Compound & Case & Method & Remark & Result \\
\hline
Si(111):F with one F per top Si & etch step (*Si)3Si• + SF4(g) → (*Si)3SiF + SF3(g) (the dangling bond taking F from SF4), surface area of 1.15 nm² per cell & transition-state theory on HSE06-D3(BJ)//r²SCAN+rVV10 with a ωB97M-V cluster correction & r2SCAN+rVV10 missed its lab check on barriers; semilocal DFT tends to lower or remove radicals' barriers & log10 of the rate of crossing the barrier in s⁻¹ (from the gas at 1 Torr, per free site, 25 °C) 0.7; log10 of the rate of crossing the barrier in s⁻¹ (from the gas at 1 Torr, per free site, 250 °C) 1.3; log10 of the rate of crossing the barrier in s⁻¹ (from the gas at 1 Torr, per free site, 600 °C) 1.8; log10 of the rate constant of crossing the barrier in s⁻¹ (from the adsorbed state, 25 °C) 7.6; log10 of the rate constant of crossing the barrier in s⁻¹ (from the adsorbed state, 250 °C) 9.9; log10 of the rate constant of crossing the barrier in s⁻¹ (from the adsorbed state, 600 °C) 11.1 \\
bare Si(001)-2×1 surface & reaction Si3H8(g) → SiH(SiH3)2* + H* (dissociative adsorption) at the two atoms of one dimer (bare Ge and bare Ge), A = 2.36 nm² per surface cell & transition-state theory on r²SCAN+rVV10 & this method missed its lab check on barriers & log10 of the rate of crossing the barrier in s⁻¹ (from the gas at 1 Torr, per free site, 400 °C) 2.4; log10 of the rate of crossing the barrier in s⁻¹ (from the gas at 1 Torr, per free site, 600 °C) 1.9; log10 of the rate of crossing the barrier in s⁻¹ (from the gas at 1 Torr, per free site, 800 °C) 1.6; log10 of the rate of crossing the barrier in s⁻¹ (from the gas at 1 Torr, per free site, 1000 °C) 1.4; log10 of the rate constant of crossing the barrier in s⁻¹ (from the adsorbed state, 400 °C) 8.9; log10 of the rate constant of crossing the barrier in s⁻¹ (from the adsorbed state, 600 °C) 9.5 \\